{"compound": "monoclinic HfO2", "space_group": "P21/c", "system": "Se on O's site, charge +1, spin 1/2, on the O site with 3 Hf at a mean 2.08 Å, about C1 symmetry, nucleus: Hf with 6 O at 2.04 to 2.27 Å and 1 Se at 2.52 Å, 2.52 Å from the atom with the most spin", "method": "hybrid DFT (HSE06)", "remark": "this charge is never the stable one", "Voronoi spin population of the atom [electrons]": 0.028, "spin-up minus spin-down s occupation in the atom's PAW sphere [electrons]": 0.001, "p-projected spin magnetization within the atom's PAW sphere [electrons]": 0.002, "d-orbital spin population in the atom's PAW sphere [electrons]": 0.017}
{"compound": "4H-silicon carbide", "space_group": "P63mc, no. 186", "system": "complex formed by a substitutional vanadium impurity at the Si site and a vacant C site, 4H polytype, charge 0, spin 1/2, on the hexagonal site of C and the hexagonal site of Si, about Cs symmetry, nucleus: Si with 3 C at 1.88 to 1.93 Å, 2.72 Å from the atom with the most spin", "method": "r2SCAN on HSE06 geometries", "Voronoi spin population of the atom [electrons]": -0.135}